First-principles data

With r²SCAN, against HSE06's band edges, we obtain for interstitial H in Li3Mg2SbTe2 [P63mc] a deepest defect transition level, from the nearer of the VBM and CBM of 1.09 eV, a donor level below the CBM of 1.40 eV and an acceptor ionization energy of 1.09 eV.

With r²SCAN, against HSE06's band edges, we obtain for N incorporated on the O sublattice (N(O)) in ReBi3O8 [I2_13, no. 199] a deepest defect transition level, from the nearer of the VBM and CBM of 0.90 eV, a donor level below the CBM of 2.95 eV and an acceptor transition level of the dopant relative to the valence-band maximum of 0.90 eV.

With r²SCAN, against HSE06's band edges, we obtain for P on S's site in BaCu2S2 [Pnma] a deepest defect transition level, from the nearer of the VBM and CBM of 0.13 eV, a donor level below the CBM of 2.07 eV and a height of the impurity acceptor level above the valence-band edge of 0.13 eV.

With a hydrogen-like model (on r²SCAN's band mass), we obtain for Ca on Pr's site in Pr2O2Te [I4/mmm] (remark: 4f levels left out) a deepest defect transition level, from the nearer of the VBM and CBM of 0.01 eV and a height of the impurity acceptor level above the valence-band edge of 0.01 eV.

With r²SCAN, against HSE06's band edges, we obtain for N on O's site in Cu2SO4 [Fddd] a deepest defect transition level, from the nearer of the VBM and CBM of 1.27 eV, a donor level below the CBM of 3.07 eV and a height of the impurity acceptor level above the valence-band edge of 1.27 eV.

With r²SCAN, against HSE06's band edges, we obtain for Sc on Si's site in AlSi38BC38N2 [Pm] a deepest defect transition level, from the nearer of the VBM and CBM of 0.66 eV and an acceptor ionization energy of 0.66 eV.

Calculations on N incorporated on the O sublattice (N(O)) in K3OCl [Pnma, no. 62] with r²SCAN+rVV10, against HSE06's band edges yield a deepest defect transition level, from the nearer of the VBM and CBM of 0.75 eV, a donor level below the CBM of 1.67 eV and a height of the impurity acceptor level above the valence-band edge of 2.40 eV.

Calculations on H in an interstitial position (H(i)) in Zn4SiTe6 [C222, no. 21] with r²SCAN+rVV10, against HSE06's band edges yield a deepest defect transition level, from the nearer of the VBM and CBM of 0.92 eV, a donor level below the CBM of 1.06 eV and an acceptor ionization energy of 0.92 eV.

Calculations on H in an interstitial position (H(i)) in MgAs4 [P4_12_12, no. 92] with r²SCAN, against HSE06's band edges yield a deepest defect transition level, from the nearer of the VBM and CBM of 0.40 eV, a donor level below the CBM of 0.40 eV and an acceptor level of interstitial hydrogen above the valence-band maximum of 1.08 eV.

With r²SCAN+rVV10, against HSE06's band edges, we obtain for Se incorporated on the Br sublattice (Se(Br)) in rubidium lead tribromide [Cmcm, no. 63] a deepest defect transition level, from the nearer of the VBM and CBM of 1.47 eV and an acceptor ionization energy of 1.47 eV.